Computed values

[HSE12] trigonal NaIrS2 [P-3m1, No. 164]: calculated band gap = 2.62 eV
[HSE] Cd3Se2Te [P3m1]: calculated band gap = 0.96 eV
[TPSS] rhombohedral CaAl2B2O7 [R32, No. 155], under an applied pressure of 2 GPa: calculated band gap = 5.15 eV
[r2SCAN0] tetragonal MgAg2SnSe4 [I-4, No. 82]: calculated band gap = 2.03 eV
[HSE] cubic ErPtP [F-43m, No. 216]: calculated band gap = 0.00 eV
[DFT-LDA] monoclinic KGeH3 [P21/m, No. 11]: calculated band gap = 2.08 eV
[HSE] tetragonal Ni4Ga3Ge [P4/mmm, No. 123]: calculated band gap = 0.00 eV
[RS-DDH] orthorhombic Y4S3O4 [Amm2, No. 38]: calculated band gap = 3.35 eV
[HSE] orthorhombic SrWO4 [Cmc21, No. 36]: calculated band gap = 3.13 eV
[HSE] orthorhombic FeS2, (001) biaxial strain, ε = +0.75%: calculated band gap = 2.28 eV
[HISS+SOC] monoclinic ordered Zn0.2Cd0.2Hg0.6S0.2Te0.8 [Cm, No. 8]: calculated band gap = 0.60 eV
[MGGAC] rhombohedral BiAsSe3 [R3m, No. 160], under an applied pressure of 3 GPa: calculated band gap = 0.58 eV